Computed values

r2SCAN+rVV10 run on Ca5B3N6 in Im-3m finished: net spin moment = 0.00 μ_B/atom
DFT-r2SCAN run on Al3CuNb2 in P4332 finished: color coordinate difference a* − b* = 5.4
HSE06 with spin-orbit coupling run on H3O2 in C2/c finished: spin splitting at the bottom of the conduction band with the HSE06 hybrid functional = 0.000 meV, HSE06+SOC band gap = 6.24 eV, HSE06 spin splitting at the valence band maximum = 0.000 meV, linear spin-splitting coefficient at the valence band maximum (HSE06) = 0.00 eV Å, linear spin-splitting coefficient at the conduction band minimum (HSE06) = 0.00 eV Å, direct–fundamental bandgap difference ΔE_g in HSE06 with SOC = 0.27 eV
DFT-PBEsol run on TaPt in Pmma finished: rigidity modulus = 119 GPa, Young modulus = 312 GPa
r2SCAN+U run on Lu2MnTiO6 in P21/c finished: theoretical density = 7.99 g cm⁻³, energy relative to competing phases = 16 meV per atom
Boltzmann equation in r2SCAN run on Mg2HgZn2Se5 in C2, temperature: 300 finished: Tr(κ_L)/3 (r2SCAN, T = 300 K) = 2.65 W m⁻¹ K⁻¹, worst-direction phonon thermal conductivity k_ph at 300 K (Boltzmann transport, r2SCAN) = 2.48 W m⁻¹ K⁻¹, r2SCAN Boltzmann-transport lattice thermal conductivity anisotropy (highest/lowest direction) at 300 K = 1.14, average relative linewidth ⟨Γ/ω⟩ at 300 K from the r2SCAN phonon Boltzmann equation = 1.70 %, relative coherence contribution to the lattice thermal conductivity at 300 K (BTE, r2SCAN) = 4.03 %
DFT-r2SCAN run on CuNi2Si4 in R-3m finished: average volume per atom = 13.1 Å³ per atom
phonons at Γ and the response to a field (r2SCAN+rVV10) run on La2SrTe4 in I-42d finished: static dielectric constant used in AMSET = 19.2, effective polar-optical-phonon (POP) energy = 19 meV
DFT-r2SCAN run on γ-CuTi-type AgTi finished: line resistivity at 8 nm linewidth and 300 K (square cross-section, r2SCAN with any spin-orbit coupling correction) = 17.5 micro-ohm cm, Drude relaxation time at 300 K (r2SCAN, with any spin-orbit correction) = 24.2 fs, phonon-limited electrical resistivity at 77 K from the Ziman formula = 1.64 micro-ohm cm, Drude plasma frequency from r2SCAN, SOC-corrected where applicable = 4.41 eV, temperature coefficient of the phonon-limited resistivity at 300 K (r2SCAN, with any spin-orbit correction) = 0.365 % per K, maximum-to-minimum directional resistivity ratio from r2SCAN with any spin-orbit coupling correction = 1.74
DFT-HSE06 run on M'-LuTaO4 in P2/c finished: calculated E_g^dir = 6.11 eV, calculated band gap including spin-orbit coupling = 5.75 eV
DFT-r2SCAN run on Ba3Ti3O12B2 in P-62m finished: r2SCAN electronic dielectric constant = 4.59
DFT-r2SCAN run on Ga2InY2 in P4/mbm, spin-orbit: if heavy finished: electrical resistivity due to phonon scattering at 300 K in the direction of highest conductivity (r²SCAN plus any spin-orbit coupling correction) = 48.44 micro-ohm cm, maximum-to-minimum directional resistivity ratio from r2SCAN with any spin-orbit coupling correction = 1.02, phonon-limited resistivity at 77 K from the Ziman formula (r2SCAN, including any spin-orbit correction) = 8.07 micro-ohm cm, temperature coefficient of the phonon-limited resistivity at 300 K (r2SCAN, with any spin-orbit correction) = 0.357 % per K, Drude relaxation time at 300 K (r2SCAN, with any spin-orbit correction) = 8.4 fs, unscreened plasma frequency ω_p from the r²SCAN functional = 3.46 eV
r2SCANh run on V2CuO6 in P-1 (remark: the magnetic order is undecided) finished: net spin moment = 0.11 μ_B/atom
r2SCAN+rVV10 run on BeHg3S4 in I-42m finished: average volume per atom = 22.1 Å³ per atom
DFT-r2SCAN run on Cu3SbTe4(110) surface in I-42m finished: surface energy per unit area = 0.30 J/m^2
DFT-HSE06 run on InCrTeO6 in P321 finished: calculated E_g^dir = 3.71 eV, calculated band gap including spin-orbit coupling = 3.42 eV
revTPSS run on Heusler Co2FeGe in Fm-3m finished: theoretical density = 9.03 g cm⁻³, density of states at the Fermi energy = 0.53 per eV per atom
DFT-r2SCAN run on BeSiAsP in Cc finished: largest principal value of the r2SCAN BTE lattice thermal conductivity tensor at 300 K = 79.99 W m⁻¹ K⁻¹
DFT-r2SCAN run on Ga8As7P(100) surface in F-43m finished: surface energy per unit area = 1.00 J/m^2
r2SCAN+rVV10 run on Sc3AsTe3 in P21/m finished: formation energy = -1.44 eV atom⁻¹
DFT-r2SCAN run on Al12Mo in Im-3 finished: theoretical density = 3.26 g cm⁻³, energy relative to competing phases = 15 meV per atom, E_coh per atom = 3.86 eV atom⁻¹, density of states at the Fermi energy = 0.27 per eV per atom [experimental value: density 3.28 g/cm³ (pycnometric)]
PBEsol with ACBN0's U's run on Cu2CdIn2Se5 in Cm finished: average p-shell U value of the most electronegative anion from the ACBN0 functional = 2.8 eV
DFT-PBEsol run on rock-salt ZrN in Fm-3m finished: Allen–Dynes logarithmic average frequency = 32.3 meV, London penetration depth λ_L in the clean limit = 29 nm, coherence length ξ of the defect-free superconductor = 100 nm, relative width of the superconducting gap distribution on the Fermi surface = 43 %, λ_ep⟨(ħω)²⟩ = 1152 meV²
r2SCAN+rVV10 run on Bi2GeO5 in Pnma finished: theoretical density = 8.51 g cm⁻³, energy relative to competing phases = 93 meV per atom, E_coh per atom = 4.43 eV atom⁻¹